Q: What does rev-vdW-DF2 give for Si2H6(ads) → SiH3SiH2(ads) + H(ads) on Mo3Si(110) (Si termination, Si precoverage 8.9 nm⁻²) (slab area 1.35 × 10⁻¹⁴ cm² per cell) (remark: not checked against measurements)?
A: The reaction energy (each species adsorbed separately) is -0.92 eV.

Task: estimate the rev-vdW-DF2//r2SCAN+rVV10 result for the reaction O(surface) + 2 HCl(g) → 2 Cl(surface) + H2O(g) on (0001) face of hexagonal La2O3, initially bare, after each of 5.8 O per nm² is replaced by 2 Cl (periodic surface cell, 1.20 nm² in area) (remark: not checked against measurements; a rebuilt layer, which a real surface needn't reach).
Answer: mean reaction energy (from zero up to this coverage) -2.63 eV and mean reaction energy (from 3.3 per nm² up to this coverage) -2.41 eV

Task: estimate the DFT-r2SCAN result for an O atom (bonded to 1 In and 3 Zn; 3.08 Å from the defect) at an O vacancy (charge +2; the missing O was bonded to 2 In and 2 Zn; nearest metals Zn at 2.1 Å, In at 2.2 Å, In at 2.3 Å, Zn at 2.4 Å and Zn at 3.2 Å) in amorphous mixed oxide of indium, gallium and zinc in the atomic proportions 5:1:6 (remark: not checked against measurements; a learned potential made the glass; without the cell's charged background, about 0.2 eV higher per unit of positive charge; with the core hole its sign may differ).
Answer: initial-state O 1s binding-energy shift (relative to its element's mean in the defect-free film) 0.38 eV and initial-state O 1s binding-energy shift (relative to the same atom without the defect) 0.29 eV

Task: estimate the DFT-r2SCAN result for Ga segregated to the coincidence interface between Mo(110) and Ru(0001) (one impurity atom per 1.05 nm², near-coincidence match of 15:16 surface cells, in-plane rotation 24.7°, misfit accommodated by straining the ruthenium 3% and 0.9%) (remark: not checked against measurements; an idealized interface, with no sites tried inside the Ru).
Answer: segregation energy from a substitutional site in bulk Mo (negative if bound) (most stable site) -0.46 eV

Task: estimate the rev-vdW-DF2 result for atomic N on the Mo/Si-terminated tetragonal MoSi2(110) surface (5 N* per cell, areal density 9.3 nm⁻², weakest-binding N at its minimum-energy site, other N* staying adsorbed) (remark: the layer reconstructs the surface, and other reconstructions may be lower; metastable, as a structure with another adatom moved lies lower).
Answer: height of N above the clean surface's top atoms 0.66 Å, distance from N to the nearest Si 1.67 Å, distance from N to the nearest Mo 2.24 Å, distance from N to the nearest other N of the layer 2.52 Å and Bader charge of N -1.87 e

Task: estimate the DFT-PBEsol result for the band of the Si-O stretch of O bonded to two Hf and Si (one mode per cell) at the reacting site after the step SiCl4 → SiCl3* + Cl* on clean (-111) surface of HfO2 in the monoclinic phase (computational cell 1.3 nm² in area) (remark: not checked against measurements; the product may have lower forms).
Answer: infrared intensity (per cell, field normal to the surface) 140 km/mol

Q: What does rev-vdW-DF2 give for a bilayer of GaSe-type GaInSe2 (Se-Ga-In-Se from the bottom) sliding from AbbA BaaB to AbbA CbbC stacking (site order: bottom to top, uppercase = anion) (remark: not checked against measurements; sensitive to the choice of valence shells)?
A: The interlayer binding energy (in AbbA CbbC stacking) is 15.91 meV/Å², the sliding barrier (out of AbbA CbbC stacking) is 19.04 meV per unit cell, the sliding barrier per area (out of AbbA CbbC stacking) is 1.443 meV/Å², the sliding barrier (out of AbbA BaaB stacking) is 13.74 meV per unit cell and the peak interlayer shear stress (out of AbbA CbbC stacking) is 324 MPa.

Q: What does RPBE give for C-modified Pt(111) (adatom coverage 0.25 ML) (remark: the added element's arrangement is assumed)?
A: The work function is 5.55 eV.

Q: What does DFT-r2SCAN give for the fluorine interstitial adjacent to the fluorine interstitial in indium gallium zinc oxide (InGaZnO4) (space group P2/m) (cation-ordered cell, M = 1 μB at charge -1, M = 0 μB at charge -2, metastable structure in charge state -2) (remark: one charge is never the lowest (negative U); such barriers missed their lab check, and real ones can be far lower)?
A: The classical capture barrier from the configuration-coordinate curves (electron capture at charge -1) is 0.01 eV, the Marcus capture barrier (electron capture at charge -1) is 0.00 eV and the Marcus capture barrier (hole capture at charge -2) is 0.02 eV.

Task: estimate the DD-r2SCAN result for As on Ge's site next to As on Ge's site in diamond-cubic Ge (space group Fd-3m) (in its lowest form at each charge) (remark: the pair may not be bound).
Answer: lowest principal value of the elastic dipole (positive if it expands the crystal) (charge +1, Fermi level at the valence band top) 0.7 eV, middle principal value of the elastic dipole (positive if it expands the crystal) (charge +1, Fermi level at the valence band top) 0.7 eV and highest principal value of the elastic dipole (positive if it expands the crystal) (charge +1, Fermi level at the valence band top) 9.7 eV

Q: What does r2SCAN+rVV10 give for AlMe2(OiPr) adsorbed on fluorinated bixbyite In2O3(111), with 3.4 bridging F per nm² (coverage 0.56 per nm², reacted: split into AlC4H10O (on F, In and O) and CH3 (on O), 1 Al-C bond opened) (remark: not checked against measurements; electrons probably enter the slab's conduction band, so it's sensitive to the cell and method; counts from the monomer, though the vapour can be largely dimers; other products may be lower)?
A: The reactive adsorption energy from the gas (negative if exothermic) is -3.33 eV.

Q: What does RPBE on r2SCAN geometries give for vanadium-site magnesium in vanadium nitride (VN) (space group P-6m2) (remark: not checked against measurements; a structure wasn't relaxed in its final electronic state)?
A: The solution energy (against bulk Mg and bulk V) is 2.98 eV.

Q: What does RPBE//r2SCAN+rVV10 give for the removal of one surface atom as GaBr3(g) on GaN(0001) with 75% of the surface Ga atoms terminated by OH and 25% by H2O, after replacement of 8.6 OH/nm² with Br (periodic surface cell, 1.05 nm² in area) (remark: not checked against measurements; a rebuilt layer, which a real surface needn't reach; an upper bound; the polar slab has an unscreened field; the starting surface has a lower form)?
A: The removal energy (at the easiest site found, with any ligands taken from the surface) is 0.59 eV.

Task: estimate the rev-vdW-DF2 result for the surface reaction HCOOH(ads) + O(ads) → HCOO(ads) + OH(ads) on Ru(0001) bearing 9.8 preadsorbed O per nm² (slab area 1.02 × 10⁻¹⁴ cm² per cell) (remark: the saddle is mainly another motion than the bond's breaking).
Answer: O-H distance in the transition state (breaking bond) 1.57 Å, H-O distance in the transition state (forming bond) 1.01 Å, magnitude of the transition state's imaginary frequency (rigid slab) 15 cm-1 and net Bader charge on the adsorbate in the transition state -0.90 e

Q: What does HSE06 ΔSCF on r2SCAN geometries give for a substitutional tellurium dopant adjacent to a substitutional germanium dopant in diamond cubic Si (space group Fd-3m) (charge 0, atom: Ge with 3 Si at 2.36 to 2.37 Å and 1 Te at 2.76 Å, part of the defect) (remark: such values missed their lab check; one k-point can split like atoms by about 0.3 eV; less sure, as charge may have moved towards the hole)?
A: The core-level Ge 2p binding-energy shift (relative to Ge on Si's site at charge 0) is -0.11 eV.

Q: What does DFT-r2SCAN give for a Zn atom (bonded to 4 O; 3.82 Å from the defect) at an O vacancy with one H 2.4 Å away (charge -1; as H on metal; the missing O was bonded to 1 In, 1 Ga and 2 Zn; the metals nearest to the vacant site are Zn at 1.5 Å, Zn at 1.6 Å, In at 2.0 Å, Ga at 3.0 Å and Ga at 3.6 Å) in amorphous In-Ga-Zn oxide (In:Ga:Zn = 1:1:2) (remark: such values missed their lab check; a learned potential made the glass; it may ionize in a larger cell; metals trap two of the electrons, and in HSE06 such forms are almost never as stable as charge +1; includes a lasting rearrangement of the glass)?
A: The quadrupole coupling C_Q of ⁶⁷Zn is -19.4 MHz and the field-gradient asymmetry η is 0.26.

Task: estimate the RPBE//r2SCAN+rVV10 result for the reaction N-Ta(NtBu)(NEt2)2* + N2H4 → N-Ta(NtBu)(NEt2)(NHNH2)* + HNEt2 (co-reactant's ligand exchange; following N-H* + Ta(NtBu)(NEt2)3 → N-Ta(NtBu)(NEt2)2* + HNEt2; the grafted Ta is bonded to one NH of the surface) on (0001)-oriented beta-Si3N4 with surface concentrations of 6.0 NH2/nm2 and 6.0 NH/nm2 (simulation box cross-sectional area: 1.50 nm2) (remark: not checked against measurements).
Answer: adsorption energy before reaction (negative if bound) 0.30 eV, reaction energy (from the separated reactants to the separated products) -0.79 eV and reaction energy (from the separated reactants to the adsorbed products, before desorption) 0.95 eV

Q: What does r2SCAN+rVV10 give for the band of the Si-Cl stretch of Cl bonded to Si (4 modes per cell) on Si0.5Ge0.5(100)-(2×1), with one Cl on each dimer atom (1.2 nm² cell) (remark: one random arrangement of the alloy)?
A: The harmonic wavenumber of the band's lowest mode is 559 cm-1, the harmonic wavenumber of the band's highest mode is 575 cm-1, the harmonic wavenumber (as seen by a field normal to the surface) is 575 cm-1 and the harmonic wavenumber (as seen by a field parallel to the surface) is 560 cm-1.

Q: What does r2SCAN with a full core hole give for an O atom (neighbours Zn at 1.96 Å (which has 4 O), In at 2.08 Å (5 O), In at 2.15 Å (6 O), Zn at 2.26 Å (4 O)) in amorphous ternary oxide containing indium and zinc in a mole ratio of 1 to 3 (defect-free, melt-quenched sample 5, broadened by 1 eV, energy scale aligned to the experimental peak of ZnO) (remark: not checked against measurements; a learned potential made the glass)?
A: The peak cross-section of the O K-edge absorption (1st of 3 peaks) is 1.07 Mb, the peak cross-section of the O K-edge absorption (2nd of 3 peaks) is 0.72 Mb and the peak cross-section of the O K-edge absorption (3rd of 3 peaks) is 0.61 Mb.

Task: estimate the PBE0-D3(BJ)/SMD//B3LYP-D4 result for the wet chemical oxidation of the Si-Si bond of SiF3-SiH3 (Si cluster model) with aqueous H2SO5 (3 additional explicit water molecules, 1 M preassociated etchant, stepwise oxidation) (remark: this method missed its lab check; the change with temperature is unreliable).
Answer: log10 of the Eyring rate per bond in s⁻¹ (80 °C, 1 mol/L of preassociated etchant) 2.1 and log10 of the Eyring rate per bond in s⁻¹ (130 °C, 1 mol/L of preassociated etchant) 2.2

Task: estimate the PBEsol on HSE06 geometries result for aluminum-site yttrium adjacent to aluminum-site calcium in α-Al2O3 (charge 0, spin 1/2, about C1 symmetry, nucleus: Al with 6 O at 1.85 to 1.98 Å, 1.87 Å from the atom with the most spin).
Answer: quadrupole coupling eQVzz/h of ²⁷Al -2.49 MHz and net spin on the atom (in its Voronoi cell) -0.004 electrons

Task: estimate the DFT-r2SCAN result for a Ga atom (bonded to 4 O; 2.98 Å from the defect) at interstitial H (charge -1; as H on metal; nearest metals Ga at 1.7 Å, Ga at 1.8 Å, Ga at 2.8 Å, Ga at 3.0 Å and Ga at 3.6 Å) in amorphous ternary oxide containing gallium and zinc in a mole ratio of 5 to 1 (remark: not checked against measurements; a learned potential made the glass; usually not the lowest form at this charge; includes a lasting rearrangement of the glass; without the cell's charged background, about 0.2 eV higher per unit of positive charge; with the core hole its sign may differ).
Answer: initial-state Ga 1s binding-energy shift (relative to its element's mean in the defect-free film) -0.24 eV and initial-state Ga 1s binding-energy shift (relative to the same atom without the defect) -0.06 eV

Q: What does r2SCAN molecular dynamics give for the recoil ejection of NH3 from the surface of AlN(0001) with three of every four top Al atoms bonded to NH2 and the fourth to NH3 (2.618 eV center-of-mass recoil of NH3 along the outward normal, with its N atom 0.61 Å below the highest atom and 1 N-Al bond to the substrate, cell area 1.00 nm², T = 0 K, one trajectory) (remark: may be off, as the trajectory didn't conserve energy well)?
A: The force pulling the NH3 back (at 154.3 fs) is 0.11 eV/Å.

Q: What does TASK give for an O vacancy near the interface of amorphous ZrO2 on amorphous SiO2 (0.3 Å into the amorphous SiO2 from interface 2, at a site bonded to 1 Si + 2 Zr) (remark: one site in one model; shallow levels aren't counted; includes a wider rearrangement of the stack)?
A: The stable charge with the Fermi level at the VBM of amorphous ZrO2 is 2 e and the stable charge with the Fermi level at the CBM of amorphous ZrO2 is 0.00 e.